{"formula": "gaseous CoClBr", "case": "name: bromochlorocobalt", "xc": "binary-encounter-Bethe (BEB) theory on G0W0 levels//ωB97X-D3(BJ)", "remark": "not checked against measurements", "electron-impact ionization rate coefficient (Maxwellian electrons, kT = 2 eV) [m³/s]": 2.3e-16, "electron-impact ionization rate coefficient (Maxwellian electrons, kT = 3 eV) [m³/s]": 2.1e-15, "electron-impact ionization rate coefficient (Maxwellian electrons, kT = 5 eV) [m³/s]": 1.5e-14, "electron-impact ionization rate coefficient (Maxwellian electrons, kT = 10 eV) [m³/s]": 7.5e-14}
{"formula": "amorphous Hf2Si2O5N2", "case": "reaction Si-N + HBr → Si-Br + H-N of one molecule with one Si-N bond, at one 1.78 Å bond picked for a low transition state, with the attacked Si bonded to 2 O and 2 N, and the leaving N to 1 Si and 3 Hf at angles of 98°, 112° and 136° to the bond, before the molecule comes", "xc": "r2SCAN+rVV10", "remark": "a learned potential made the glass", "Bader charge of the attacked Si [e]": 3.15, "Bader charge of the leaving N [e]": -1.98}
{"formula": "amorphous InGaO_x (In/Ga = 1/5)", "case": "O atom (neighbours Ga at 1.84 Å (which has 4 O), Ga at 1.84 Å (4 O), Ga at 2.08 Å (5 O)), non-defective cell, melt-quench realization 8, spectrum broadened by 1 eV, photon energies calibrated using the experimental ZnO peak", "xc": "r2SCAN with half a core hole", "remark": "such values missed their lab check; a learned potential made the glass", "onset of the O K-edge absorption (where the cross-section reaches 0.25 Mb) [eV]": 532.82, "centroid of the O K-edge absorption (over 528 to 548 eV) [eV]": 539.22, "peak energy of the O K-edge absorption (1st of 3 peaks) [eV]": 535.3, "peak energy of the O K-edge absorption (2nd of 3 peaks) [eV]": 537.9, "peak energy of the O K-edge absorption (3rd of 3 peaks) [eV]": 544.9}
{"formula": "Pbcn Hf0.5Zr0.5O2 (001) slab in vacuum (4 cation layers)", "case": "Miller indices referred to a 5.0 × 5.7 × 5.2 Å cell, alternating Hf and Zr planes, clean surface", "xc": "r2SCAN on r2SCAN+rVV10 geometries", "remark": "not checked against measurements; it may have no barrier to the lower form; only metastable", "surface energy (mean of both faces) [J/m²]": 1.70, "energy relative to the bulk monoclinic (P21/c) phase [meV per cation]": 857.0, "magnitude of the difference between its faces' vacuum levels [eV]": 0.00}
{"formula": "second transition state in the aqueous cleavage of the Ge-Ge bond of Ge(SiH3)2(OH)-GeH3 (a cluster model of SiGe) by OH⁻", "case": "3 further explicit waters, etchant at 1 mol/L, associative path; at this point: Ge-Ge breaks", "xc": "B3LYP-D4/C-PCM", "Ge-Ge distance (bond to the leaving group) [Å]": 3.683, "magnitude of the imaginary frequency [cm-1]": 59}
{"formula": "SiH2I(ads) on (Co,Si)-terminated CoSi(100) (Si precoverage = 13.7 atoms/nm²)", "case": "supercell area of 1.17 nm²", "xc": "rev-vdW-DF2", "net Bader charge on the adsorbate [e]": -0.07, "work function change on adsorption [eV]": 0.11, "highest harmonic wavenumber of the adsorbate [cm-1]": 2157}
{"formula": "hexagonal La2O3", "sg": "P-3m1", "case": "Sb on La's site, net spin 1 μB at charge -1 and 0 μB at charge -2, in a metastable form at charge -2", "xc": "r2SCAN", "remark": "one charge is never the lowest (negative U); the host also self-traps holes; such energies were too low in their lab check", "vertical emission energy if radiative (hole capture at charge -2) [eV]": 1.97}
{"formula": "TiN(001)/m-ZrO2(010)/TiN(001) stack with 5.5 extra O atoms per nm²", "case": "interstitial O (4.3 Å into the monoclinic ZrO2(010) from the electrode's outer plane; nearest its centre are O at 0.0 Å, Zr at 2.1 Å and Zr at 2.1 Å) in a stack", "xc": "PBEsol on r2SCAN geometries", "remark": "atoms' shifts narrowly missed their lab check; one small model of the interface; includes a wider rearrangement of the stack", "initial-state O 1s binding-energy shift caused by the defect (one atom 3.5 Å from the defect's centre, the higher in value of 2 sorts there) [eV]": -0.08}